Computed values

CaLaPd (Cmcm) | GGA-PBEsol | bulk modulus B$_{0}$ 36 GPa